With DFT-PBEsol, we obtain for Co$_{4}$CuTa in F-43m, No. 216 a longitudinal speed of sound in a polycrystal of 5.729 km/s, a transverse speed of sound in a polycrystal of 2.973 km/s and an elastic Debye temperature of 438.9 K. Calculations on LaY4ScO9 in Cm with DFT-HSE06 yield a calculated band gap of 5.29 eV. With DFT-PBEsol, we obtain for FeMnNi$_{9}$Pd in P4mm, No. 99 a calculated band gap of 0.00 eV. As measured, OZn (wurtzite, P63mc) has a refractive index of 2.008 (one of two listed values). Calculations on OZn in P3m1, No. 156 with rMS-RPBEl yield an onset of strong absorption (10 per μm) of 2.644 eV, a reflectance at 589 nm of 13.46 %, a refractive index at 589 nm of 2.069, an extinction coefficient at 589 nm of 0.381, a refractive index at 193 nm of 2.044 and an extinction coefficient at 193 nm of 0.572. As measured, PSU (P4/nmm) has an ordered moment of 1.6 μB (ZrSiS type, for U). Calculations on PSU in P4/nmm, No. 129 with DFT-HSE06 yield a density of states within about 0.2 eV of the Fermi level of 0.281 states/eV per atom, a spin polarisation near the Fermi level of 56.66 % and a largest spin moment on one atom of 2.317 μB. Measurements on unstrained Co2MnSi (L2_1 Heusler, Fm-3m) find a saturation moment per atom of 1.25 μB. Calculations on L21 Co$_{2}$MnSi (ε$_{biax}$ = +1.6% in the (001) plane, all other strains zero) with SCAN yield a net magnetic moment of 1.25 μB per atom. Calculations on Ni$_{4}$Sn in R-3m, No. 166 (lattice fixed to that of Cu$_{4}$Sn) with DFT-PBEsol yield a density of states within about 0.2 eV of the Fermi level of 1.648 states/eV per atom, a spin polarisation near the Fermi level of -67.83 % and a largest spin moment on one atom of 0.706 μB. Calculations on Ir$_{2}$Mg$_{2}$MnPdTi$_{2}$ in P-4m2, No. 115 with PET-OMat-S (machine-learned potential) yield a shear modulus (Hill average) of 59.78 GPa, a Young's modulus (Hill average) of 154.1 GPa, an elastic constant C11 of 212.0 GPa, an elastic constant C12 of 46.67 GPa, an elastic constant C13 of 101.6 GPa and an elastic constant C33 of 169.9 GPa. With DFT-HSE06, we obtain for Ge$_{2}$HfTa$_{2}$ in P4/mbm, No. 127 a calculated band gap of 0.00 eV. Calculations on MgZnSn2P4O16 in C2/m with DFT-PBEsol yield a calculated smallest direct gap of 2.921 eV. Calculations on NaO$_{2}$Yb in R-3m, No. 166 with mBJ (remark: doubtful) yield a hole mass (harmonic mean over directions) of 3.687 m_e. With DFT-PBEsol, we obtain for Al$_{10}$Cu$_{2}$MoW$_{3}$ in P4/mmm, No. 123 (-1% (001) biaxial strain) an energy relative to the unstrained cell of 3.651 meV/atom and a mean in-plane stress, positive in tension of -4.024 GPa. Calculations on In$_{2}$MoN$_{6}$W in R3, No. 146 with mBEEF yield a mean electron effective mass of 1.00 electron masses. Calculations on Al$_{2}$As$_{5}$B$_{2}$In in P1, No. 1 (P1-type order, 63% pairs of dissimilar atoms) with DFT-PBEsol yield a formation energy of -0.07 eV per atom. With DFT-r2SCAN, we obtain for SnTe$_{3}$ in P4/nmm, No. 129 a volume of 32.2 Å³ per atom. With DFT-r2SCAN, we obtain for AgTi$_{7}$ in Fm-3m, No. 225 a density of 5.313 g/cm³, a mean distance to the nearest neighbour of 2.903 Å, a lattice constant a of 8.212 Å and a mean distance from the Ti site to its 12 nearest neighbours of 2.903 Å.